Simulation summary

| Compound | Space group | System | Theory | Remark | Result |
|---|---|---|---|---|---|
| adsorbate-free W (110) facet | - | F atom (in F5Mo; bonded to Mo, and to W of the surface; one of 4 alike) of the adsorbed product of the step MoF6 → MoF5* + F*, coverage = 0.88/nm2 | r2SCAN on r2SCAN+rVV10 geometries | the product may have lower forms | atoms-in-molecules (AIM) charge on F in the ground state -0.69 e; net Bader charge of the core-ionized fluorine atom, core-hole charge included -0.04 e; adsorbate Bader electron gain in the core-hole state (overstates charge transfer) 0.59; max–min spread in initial-state F 1s chemical shifts among like atoms 0.12 eV |
| one Hf atom on free-standing monolayer h-BN with a four-atom hole (one N and its three neighbours) whose 6 rim atoms each carry one H | - | - | RPBE on r2SCAN+rVV10 geometries | the same calculation in r2SCAN+rVV10 missed its lab check; a lower state that displaces an atom of the sheet isn't counted | binding energy at the most stable site, relative to the free atom (positive = bound) 0.26 eV; energy relative to an adatom on the pristine sheet at its deepest site -0.14 eV |
| the reactant complex of the gas-phase ligand exchange Al(CH3)2Cl + Al(C2H5)3 → Al(C2H5)(CH3)2 + Al(C2H5)2Cl | - | singlet | PBE0-D3(BJ)//ωB97X-D3(BJ) | not checked against measurements | relative enthalpy ΔH at 298 K (isolated reactants taken as zero) -98.6 kJ/mol |
| scandium aluminum nitride ScAl7N8 | #8 | Zr substitutional on Sc, chemically ordered alloy | HSE06 | - | closest zirconium–nitrogen distance, charge state +1 2.01 Å; displacement of Zr from the lattice site in charge state +1 0.02 Å; closest zirconium–nitrogen distance, charge state 0 2.02 Å; displacement of Zr from the lattice site in charge state 0 0.18 Å |